Simulation summary

Ti2Pt (I4/mmm) | rev-vdW-DF2 | cell volume per atom: 15.8 Å³/atom
Al1 Ge2 O6 Ta1 (Pmm2) | GGA-PBEsol | lowest ω_opt(Γ) (< 0 if imaginary): -228.0 cm⁻¹ | mean electronic dielectric constant ε∞: 6.134 | mean long-wavelength refractive index: 2.477
CdHg3Se4 (P-43m) | OFR2 | heat of formation: -0.33 eV atom⁻¹
Ga1 Si1 Ti1 (Cmcm), -2.4% equibiaxial strain in (001) | r²SCAN | electronic density of states near the Fermi level (within about 0.2 eV): 0.464 states/eV per atom | total energy per atom referenced to zero strain: 13.38 meV atom⁻¹ | ⟨σ∥⟩ (tension positive): -6.433 GPa
MgTlO6I (P312), at 8 GPa | HSE | change in cell volume: -5.098 %
Be1 Cd2 Se1 Te2 (P3m1) | DFT-LDA | calculated smallest direct gap: 0.503 eV
Ga1 Pd2 Pt1 (Fmmm) | GGA-PBEsol | resistivity ρ at 300 K: 23.6 micro-ohm cm
MgCd2ZnTe4 (Amm2) | GGA-PBEsol | cell volume per atom: 32.3 Å³/atom
Mg2ScAg (P4/mmm) | r²SCAN | electronic density of states near the Fermi level (within about 0.4 eV): 0.646 states/eV per atom
Ge1 Hf1 Ta1 (I4/mmm) | GAM | electronic density of states near the Fermi level (within about 0.4 eV): 0.447 states/eV per atom
Ba1 S2 (Immm), +1.2% equibiaxial strain in (010) | MACE-MPA-0+D3(BJ) (machine-learned potential) | total energy per atom referenced to zero strain: 1.477 meV atom⁻¹ | ⟨σ∥⟩ (tension positive): 0.639 GPa
Ba2 S1 Se1 (R3m) | HSE | cell volume per atom: 34.5 Å³/atom
CdTi5 (P-6m2), at 10 GPa | HSE (remark: without LO-TO splitting) | ω_max(Γ): 312 cm⁻¹
Mg1 Pb3 Se3 Te1 (R3m) | HSE | mass per unit volume: 6.531 g/cm^3 | avg. NN distance rNN: 2.697 angstrom | lattice constant a: 10.13 angstrom | cell length c: 8.678 angstrom | mean distance between the magnesium site and the 3 closest atoms: 2.562 angstrom
KSeO2H (P21/m) | GGA-PBEsol | bulk modulus B: 19 GPa
monoclinic In₂Ge₂O₇, [100]–[010] shear strain: +2.4% | HSE (remark: without LO-TO splitting) | ω_max(Γ): 1029 cm⁻¹